Computed values

Within ωB97M-V without VV10//ωB97X-D3(BJ), gaseous Fe(CO)4(NH3) (name: amminetetracarbonyliron) is found to have a μ_tot of 4.88 D. V_P in gallium phosphide GaP (charge +3, no free-carrier scattering, 1e20 defects/cm³) was studied in r2SCAN + T-matrix and Boltzmann transport (remark: this method missed its lab check on dopants that give free carriers; the defect's scattering is probably a little low; a lower structure may have been missed; this charge state may not be the stable one), where its lattice thermal conductivity κ_L at 200 K equals 37.6 W/m·K, its lattice thermal conductivity κ_L at 400 K equals 22.2 W/m·K and its lattice thermal conductivity κ_L at 600 K equals 16.4 W/m·K.